| Crystal | Space group | System | Method | Remark | Result |
|---|---|---|---|---|---|
| As7 P5 Te12 | Cm | - | HSE06+D3(BJ) | - | calculated band gap 0.00 eV |
| Co1 Ga1 Zr2 (010) surface | P2<sub>1</sub>/m | 3.7 Å film | r2SCAN meta-GGA | - | surface energy 1.81 J/m² |
| Ni2 Pd1 Sc1 | P4/mmm | copper-on-palladium substitution (Cu<sub>Pd</sub>), 1 in 8 | EV93 | doubtful: the average over energy may be far from the value at the Fermi level itself, and can even change the other way | spin polarisation near the Fermi level -26.35 % |
| Ba3In2As4 | C2/m | - | r2SCAN meta-GGA | - | volume 32.0 Å³ per atom |
| Ag1 Au2 Mg4 Rh1 (11-20) surface | R-3m | 4.5 Å film | r2SCAN meta-GGA | - | work function 3.74 eV |
| ordered Mg<sub>0.5</sub>Cd<sub>0.5</sub>SnO<sub>3</sub> | R3 | - | r2SCAN meta-GGA | - | transverse speed of sound in a polycrystal 3.215 km/s; elastic Debye temperature 466.1 K |
| B1 Pd2 (110) surface | Pnnm | 13.8 Å film | vdW-DF | - | work function 4.24 eV |
| Au2 Ba1 Mg1 | - | film with its surfaces parallel to the (11-20) planes, about 14 Å thick (on the ordered crystal's own axes), with Cu for the outermost Au | HSE12 | - | calculated band gap 0.00 eV |